| crystal | space group | theory | remark | result |
|---|---|---|---|---|
| Ba$_{2}$Rh | P6$_{3}$mc, No. 186 | r2SCAN+rVV10 | - | mean Bader charge (Ba) 0.85 e; mean Bader charge (Rh) -1.70 e |
| ordered Sr$_{0.5}$Ca$_{0.5}$O$_{2}$ | C2/m, No. 12 | HSE | - | computed least direct gap 4.51 eV; computed band gap with spin-orbit coupling 4.40 eV |
| Mn6O5F7 | P1 | r2SCAN+U | - | nearest neighbours (Mn–O) 1.85 Å; nearest neighbours (Mn–F) 1.93 Å |
| Li$_{5}$TaO$_{5}$ | C2/m, No. 12 | r²SCAN | - | electrons per atom (filled shells, Ta 5d) 2.4; band centre from the valence band top (filled shells, Ta 5d) -3.52 eV; electrons per atom (filled shells, O 2p) 5.2; band centre from the valence band top (filled shells, O 2p) -1.86 eV |
| Pt$_{3}$Ga$_{4}$ | C2/m, No. 12 | r²SCAN | - | computed band gap with spin-orbit coupling 0.00 eV |
| Ta$_{2}$VB$_{4}$ | Immm, No. 71 | r²SCAN | - | states at the Fermi level 0.34 per eV per atom |
| ScHf$_{2}$Cu$_{4}$Ge$_{4}$ | Immm, No. 71 | r²SCAN | - | interband ε2 (3 eV) 19; interband ε2 (5 eV) 10 |
| LaAu(CO$_{3}$)$_{2}$ | C2/c, No. 15 | r²SCAN | - | electrons per atom (filled shells, C 2p) 1.4; band centre from the valence band top (filled shells, C 2p) -6.41 eV; electrons per atom (filled shells, O 2p) 4.7; band centre from the valence band top (filled shells, O 2p) -3.70 eV |
| TaCoIrZn | F-43m, No. 216 | r²SCAN | - | sizes of spin moments (with spin-orbit coupling, Co) 1.52 μB |
| YInGaSn | Pmmm | r²SCAN | - | interband ε2 (0.5 eV) 99; interband ε2 (0.75 eV) 60; interband ε2 (1 eV) 43; interband ε2 (1.25 eV) 34; interband ε2 (1.5 eV) 34; interband ε2 (2 eV) 28 |
| FeSn$_{2}$(BO$_{3}$)$_{2}$ | C2/m, No. 12 | r2SCAN+U+rVV10 | - | electrons per atom (filled shells, Fe 3d) 6.2; band centre from the valence band top (filled shells, Fe 3d) -3.17 eV; electrons per atom (filled shells, Sn 5s) 1.6; band centre from the valence band top (filled shells, Sn 5s) -4.94 eV; electrons per atom (filled shells, Sn 5p) 1.2; band centre from the valence band top (filled shells, Sn 5p) -3.95 eV |
| BiInCl$_{4}$ | C2/c, No. 15 | r2SCAN+rVV10 shifted to the HSE06 gap | - | refractive index at long wavelengths 2.04; electronic permittivity 4.18; refractive index at 589 nm 2.14; birefringence at long wavelengths 0.087; birefringence at 589 nm 0.119; Abbe number 14 |
| HfRhCuIn | F-43m, No. 216 | r²SCAN | - | shear modulus 47.6 GPa; Young's modulus 130 GPa; Poisson ratio 0.37; density 11.6 g/cm³; hydrostatic bulk modulus 161 GPa; universal anisotropy index 1.4 |
| MgPd4Zn8 | I4/mmm | r²SCAN | metallic, and in good metals electrons carry most of the heat | bulk over shear modulus 3.00; longitudinal sound speed 4.45 km/s; transverse sound speed 2.14 km/s; mean sound speed 2.40 km/s; Debye temperature 287 K; minimum lattice thermal conductivity 0.78 W/(m K) |
| C$_{15}$H$_{19}$NO$_{5}$ | P-1, No. 2 | r2SCAN+rVV10 shifted to the HSE06 gap | - | refractive index at long wavelengths 1.70; electronic permittivity 2.88; refractive index at 589 nm 1.73; birefringence at long wavelengths 0.258; birefringence at 589 nm 0.303; Abbe number 23 |
| C$_{15}$H$_{14}$INO | P2$_{1}$, No. 4 | r2SCAN+rVV10 | - | volume 10 Å³ per atom |
| Rb$_{4}$Pr$_{3}$BiS$_{8}$ | R-3m, No. 166 | r2SCAN+rVV10 | - | nearest neighbours (Bi–S) 2.86 Å; nearest neighbours (Pr–S) 2.88 Å; nearest neighbours (Rb–S) 3.32 Å |
| TaZnAl | Imma, No. 74 | r²SCAN | - | states at Fermi level with spin-orbit coupling 0.08 per eV per atom; cohesive energy with spin-orbit coupling 4.53 eV/atom |
| copper neptunium chloride CuNpCl6 | C2/m | r2SCAN+rVV10 shifted to the HSE06 gap | - | refractive index at long wavelengths 1.98; electronic permittivity 3.90; refractive index at 589 nm 2.13; birefringence at long wavelengths 0.181; birefringence at 589 nm 0.340; onset of direct absorption at 1 per μm 2.53 eV |
| C11H8CdClN3S | P-1 | r2SCAN+rVV10 | - | energy above hull 235 meV/atom; cohesive energy 5.02 eV/atom; density 2.07 g/cm³ |
| K2ThF6 | P-62m | r²SCAN | - | electron mass (in the ab plane) 13 m_e; electron mass (along c) 3.4 m_e |
| CdFe$_{3}$(CO$_{3}$)$_{4}$ | P1, No. 1 | r2SCAN+U shifted to the HSE06 gap | - | onset of direct absorption at 1 per μm 3.77 eV; computed onset above band gap 0.51 eV; onset of direct absorption at 10 per μm 5.85 eV; direct absorption at 589 nm 0.00 per μm; efficiency of an ideal solar cell 0.5 μm thick by direct absorption 0.5 % |
| KNaTeCl$_{6}$ | P312, No. 149 | r2SCAN+rVV10 | - | mean Bader charge (K) 0.88 e; mean Bader charge (Na) 0.88 e; mean Bader charge (Te) 1.87 e; mean Bader charge (Cl) -0.60 e |
| BaIr$_{4}$Ge$_{6}$ | Fmm2, No. 42 | r²SCAN | - | nearest neighbours (Ir–Ge) 2.39 Å; nearest neighbours (Ba–Ge) 3.22 Å |